First-principles data

Formula; Space group; Method; Bulk modulus B0 [GPa]
HgIn15O24; P2/c; r2SCAN; 164
orthorhombic B4Mn4Si; Immm; r2SCAN; 216
cubic AgCl6Cs2Tl; -; r²SCAN+rVV10; 34
Mg4SbTe2I; I-42m; r²SCAN+rVV10; 33